Calculated properties

We ran optB88-vdW on a (001)-oriented B2 Ir1 La2 N2 Rh1 surface [P-4m2] (7.5 Å film) (remark: doubtful: it includes the strain energy of another functional's geometry) and found that its surface energy is 1.20 J m⁻². When an Au_Pb center (site 1 of 4) in Pb4 S6 Se1 Sn3 [Cm] (1 in 12) is calculated with rev-vdW-DF2 (remark: doubtful: it includes the strain energy of another functional's geometry), the energy of substitution is 1.74 eV. When a (10-10)-oriented In1 Sc1 Zr1 surface [P6_3/mmc] (4.3 Å film) is calculated with r2SCAN+D3(BJ)-ATM, the surface energy is 1.62 J m⁻². We ran LDA on PdNiPtSi2 [Pmc21] (remark: doubtful: it includes the strain energy of another functional's geometry) and found that its formation energy is -0.54 eV/atom. We ran r2SCAN+D3(BJ)-ATM on a neutral H_i center in Ag1 O2 Sr1 [P4/mmm] (32-atom cell, from the pure elements) (remark: doubtful) and found that its defect formation energy is -0.63 eV. We ran r²SCAN on a Zr_Ba center (6-fold site) in gurimite (barium orthovanadate) (8.33% Zr) (remark: doubtful: the cell's symmetry or starting geometry may have kept it from a lower structure) and found that its highest spin moment of any atom is 0.223 μ_B. When a (110)-oriented slab of Ir1 W1 (about 8 Å thick ({100} on the underlying cubic axes), with Ni for the outermost Ir) is calculated with HSE, the work function φ is 4.09 eV. When a (110)-oriented Al1 Mg1 Ni1 Pt1 surface [F-43m] (4.3 Å film) is calculated with HSE (remark: doubtful: it includes the strain energy of another functional's geometry), the surface energy is 1.26 J m⁻².